Computed values

Q: What does WC give for Nb$_{2}$CIn MAX phase in P6$_{3}$/mmc?
A: The theoretical E$_{g}$ is 0.0 eV.
As measured, it has a band gap of 0 eV (a metal, no gap).

Task: estimate the HSE06 hybrid DFT result for NaLiCr2F8 in Immm.
Answer: theoretical E$_{g}$ 5.0 eV

Q: What does GGA-PBE give for Sc$_{2}$GaN$_{3}$ in P$\bar{3}$m1 (on the lattice of Sc2AlN3)?
A: The theoretical E$_{g}$ is 0.8 eV.

Q: What does GGA-PBE give for YSc$_{4}$N$_{5}$ in C2/m (-3% biaxial strain in the (010) plane)?
A: The theoretical E$_{g}$ is 0.0 eV.

Task: estimate the GW (G₀W₀@PBE) result for B1 NaF.
Answer: theoretical E$_{g}$ 10.9 eV
Measurements on it find a band gap of 11.6 eV (NaCl structure).

Q: What does r2SCAN meta-GGA give for ScTaO$_{4}$ in Cmc2$_{1}$ (at 15 GPa)?
A: The theoretical E$_{g}$ is 4.3 eV.

Q: What does optB86b-vdW give for an isolated sheet of BiSbSeTe$_{2}$?
A: The theoretical E$_{g}$ is 0.7 eV.

Q: What does r2SCAN+rVV10 give for CrGe$_{2}$S$_{3}$ in Immm (+2.4% uniaxial strain along [001])?
A: The theoretical E$_{g}$ is 0.0 eV.